{"compound": "amorphous InGaZnO4 cooled from the melt at 3 K/ps", "system": "Ga atom (bonded to 4 O; 3.74 Å from the defect) at interstitial H (charge -1; as a hydroxyl; nearest metals Ga at 2.6 Å, Ga at 2.6 Å, Zn at 3.1 Å, Zn at 3.1 Å and Zn at 3.2 Å)", "method": "DFT (r2SCAN)", "remark": "such values missed their lab check; a learned potential made the glass; metals trap two of the electrons, and in HSE06 such forms are almost never as stable as charge +1; includes a lasting rearrangement of the glass", "C_Q (e²qQ/h) of ⁷¹Ga [MHz]": 12.0, "EFG tensor asymmetry": 0.05}
{"compound": "reaction Ti(NH2)CpCl3* → TiCpCl3* + NH2* on N/Ti-terminated TiN(100)", "method": "rev-vdW-DF2", "remark": "this method puts whole depositions too far uphill", "reaction energy at infinite separation of the adsorbed species [eV]": 1.24}
{"compound": "amorphous indium-gallium oxide (1:1 In:Ga)", "system": "Ga atom (bonded to 5 O; 3.74 Å from the defect) at an O vacancy holding one H (charge -1; as H on metal; the missing O was bonded to 3 In and 1 Ga; nearest metals Ga at 1.7 Å, In at 1.8 Å, In at 2.5 Å, Ga at 3.6 Å and Ga at 3.7 Å)", "method": "DFT (r2SCAN)", "remark": "not checked against measurements; a learned potential made the glass; metals trap two of the electrons, and in HSE06 such forms are almost never as stable as charge +1; without the cell's charged background, about 0.2 eV higher per unit of positive charge; with the core hole its sign may differ", "initial-state ΔBE(Ga 1s) vs. the Ga mean in the defect-free film [eV]": -0.13, "initial-state chemical shift of the Ga 1s XPS binding energy from the same atom's defect-free value [eV]": 0.14}
{"compound": "surface-fluorinated β-Ga2O3(010), 11.6 F nm⁻²", "system": "reaction Ga* + 3 F* + 3 Hacac(g) → Ga vacancy + Ga(acac)3(g) + 3 HF(g) at a top Ga atom (originally bonded to 3 F and 2 O), 1.37 nm² surface cell", "method": "RPBE//r2SCAN+rVV10", "remark": "r2SCAN+rVV10 missed its lab check on which materials etch; the surface is metastable, as it has a lower form", "overall energy of reaction per atom etched [eV]": 2.05}